Calculated properties

| Crystal | Space group | Case | Method | Remark | Result |
|---|---|---|---|---|---|
| Ru2PS | Pmm2 | - | SevenNet-0 (machine-learned potential) | doubtful: it relaxed to a cell whose proportions differ from the given one's by over 8% | lowest optical phonon at the zone centre (negative if imaginary) 21.74 cm⁻¹ |
| Bi1 Sb1 Sn1 Te4 | R3m | - | LDA | - | lowest optical phonon at the zone centre (negative if imaginary) 35.84 cm⁻¹ |
| h-TiAl2 | - | - | MEAM (force field) | - | lowest optical phonon at the zone centre (negative if imaginary) 180.9 cm⁻¹ |
| C2 Ga1 Mg1 Sc1 | P-4m2 | - | SevenNet-0 (machine-learned potential) | - | lowest optical phonon at the zone centre (negative if imaginary) 90.76 cm⁻¹ |
| MgZnO2 | P-4m2 | +1.2% biaxial strain in the (100) plane | PET-MAD-S 1.6+D3(BJ) (machine-learned potential) | - | lowest optical phonon at the zone centre (negative if imaginary) 185.3 cm⁻¹ |
| PbO | - | sheet | r²SCAN | - | lowest optical phonon at the zone centre (negative if imaginary) 54.76 cm⁻¹ |
| Bi3AlO6 | R3 | - | SevenNet-l3i5 (machine-learned potential) | - | lowest optical phonon at the zone centre (negative if imaginary) 73.08 cm⁻¹ |
| O4 Si1 Sn1 | Cmmm | under biaxial strain of +1.5% in the (010) plane, other dimensions fixed | GGA-PBEsol | - | lowest optical phonon at the zone centre (negative if imaginary) 158.6 cm⁻¹; mean electronic relative permittivity 4.232 |
| O6 Pb2 Ru1 Sn1 | P4/mmm | - | MACE-MPA-0 (machine-learned potential) | - | lowest optical phonon at the zone centre (negative if imaginary) -88.16 cm⁻¹ |
| Hf1 S4 Zr1 | P2/m | - | PBE+D3(BJ) | - | lowest optical phonon at the zone centre (negative if imaginary) 64.14 cm⁻¹ |
| WMoTe4 | - | sheet | r²SCAN | - | lowest optical phonon at the zone centre (negative if imaginary) 74.21 cm⁻¹ |
| Al1 Ga1 | R-3m | under biaxial strain of -3% in the (0001) plane, other dimensions fixed | GGA-PBEsol | doubtful: the k-mesh, or the interpolation on it, may be too coarse | lowest optical phonon at the zone centre (negative if imaginary) 98.00 cm⁻¹ |